Calculated properties

We ran r2SCAN on B2Pd5 [#15] and found that its imaginary part of the dielectric constant due to interband transitions at 3 eV is 11 and its imaginary part of the dielectric constant due to interband transitions at 5 eV is 6.9.
We ran r2SCAN on AsCuIn2S2 [#119] and found that its imaginary part of the dielectric constant due to interband transitions at 3 eV is 4.4 and its imaginary part of the dielectric constant due to interband transitions at 5 eV is 9.6.
We ran r2SCAN on La2NiSi3 [#191] and found that its imaginary part of the dielectric constant due to interband transitions at 3 eV is 13 and its imaginary part of the dielectric constant due to interband transitions at 5 eV is 9.3.
We ran r2SCAN+rVV10 on arsenic monoselenide (AsSe) [#164] and found that its imaginary part of the dielectric constant due to interband transitions at 3 eV is 27 and its imaginary part of the dielectric constant due to interband transitions at 5 eV is 4.5.
When AuCoV6 [#200] is calculated with r2SCAN, the imaginary part of the dielectric constant due to interband transitions at 3 eV is 17 and the imaginary part of the dielectric constant due to interband transitions at 5 eV is 8.2.
We ran r2SCAN on As2LaRh5Sr [#123] and found that its imaginary part of the dielectric constant due to interband transitions at 0.5 eV is 39, its imaginary part of the dielectric constant due to interband transitions at 0.75 eV is 31, its imaginary part of the dielectric constant due to interband transitions at 1 eV is 49, its imaginary part of the dielectric constant due to interband transitions at 1.25 eV is 39, its imaginary part of the dielectric constant due to interband transitions at 1.5 eV is 29 and its imaginary part of the dielectric constant due to interband transitions at 2 eV is 18.
We ran r2SCAN+U on cubic quadruple perovskite Mn7O12Pb and found that its imaginary part of the dielectric constant due to interband transitions at 0.5 eV is 8.6, its imaginary part of the dielectric constant due to interband transitions at 0.75 eV is 8.9, its imaginary part of the dielectric constant due to interband transitions at 1 eV is 7.7, its imaginary part of the dielectric constant due to interband transitions at 1.25 eV is 5.1, its imaginary part of the dielectric constant due to interband transitions at 1.5 eV is 2.2 and its imaginary part of the dielectric constant due to interband transitions at 2 eV is 3.5.
When Ba2CaMg3 [#123] is calculated with r2SCAN, the imaginary part of the dielectric constant due to interband transitions at 3 eV is 5.5 and the imaginary part of the dielectric constant due to interband transitions at 5 eV is 2.3.
When CuScY2 [#62] is calculated with r2SCAN, the imaginary part of the dielectric constant due to interband transitions at 0.5 eV is 50, the imaginary part of the dielectric constant due to interband transitions at 0.75 eV is 42, the imaginary part of the dielectric constant due to interband transitions at 1 eV is 34, the imaginary part of the dielectric constant due to interband transitions at 1.25 eV is 31, the imaginary part of the dielectric constant due to interband transitions at 1.5 eV is 27 and the imaginary part of the dielectric constant due to interband transitions at 2 eV is 19.
We ran r2SCAN on Ba3Ga3Ge2 [#63] and found that its imaginary part of the dielectric constant due to interband transitions at 3 eV is 13 and its imaginary part of the dielectric constant due to interband transitions at 5 eV is 6.6.
We ran r2SCAN on Pt3Sb [#65] and found that its imaginary part of the dielectric constant due to interband transitions at 0.5 eV is 27, its imaginary part of the dielectric constant due to interband transitions at 0.75 eV is 26, its imaginary part of the dielectric constant due to interband transitions at 1 eV is 26, its imaginary part of the dielectric constant due to interband transitions at 1.25 eV is 29, its imaginary part of the dielectric constant due to interband transitions at 1.5 eV is 31 and its imaginary part of the dielectric constant due to interband transitions at 2 eV is 33.
We ran r2SCAN on AgPt3Y4 [#6] and found that its imaginary part of the dielectric constant due to interband transitions at 3 eV is 11 and its imaginary part of the dielectric constant due to interband transitions at 5 eV is 7.3.